[DFT (r2SCAN)] orthorhombic Ru6TaY5 (space group Immm, No. 71): imaginary part of the interband dielectric function at 3 eV = 13, imaginary part of the interband dielectric function at 5 eV = 10
[DFT (r2SCAN)] tetragonal Al2AuIr2NiTi2 (space group P-4m2, No. 115): Ir–Al nearest-neighbor distance = 2.61 Å, Ni–Al nearest-neighbor distance = 2.61 Å, Ti–Ir nearest-neighbor distance = 2.61 Å, Ti–Ni nearest-neighbor distance = 2.61 Å, Au–Al nearest-neighbor distance = 2.76 Å